We ran r2SCAN+rVV10 on the etch step (*O)3Si(CH3) + HF(g) → (*O)3SiF + CH4(g) (HF replacing CH3) on α-cristobalite SiO2(101) with 4.9 Si-CH3 per nm² (1.63 nm² supercell) and found that its Si-F distance at the transition state (a bond that the reaction forms) is 1.95 Å, its C-H distance at the transition state (a bond that the reaction forms) is 1.30 Å, its F-H distance at the transition state (a bond that the reaction breaks) is 1.22 Å, its Si-C distance at the transition state (a bond that the reaction breaks) is 2.10 Å and its lower bound on the transition state's imaginary frequency is 779 cm-1.

We ran r2SCAN+rVV10 on the etch step (*O)(*Si)(*SiF)SiF + HF(g) → (*O)(*SiF)SiF2 + *SiH (HF breaking the Si-Si back bond; O inserted in one of its back bonds) on F/Si(100)-(2×1) with F-Si-Si-F dimers (cell area 1.18 nm²) and found that its Si-F distance at the transition state (a bond that the reaction forms) is 1.88 Å, its Si-H distance at the transition state (a bond that the reaction forms) is 2.11 Å, its F-H distance at the transition state (a bond that the reaction breaks) is 1.01 Å, its Si-Si distance at the transition state (a bond that the reaction breaks) is 2.79 Å and its lower bound on the transition state's imaginary frequency is 367 cm-1.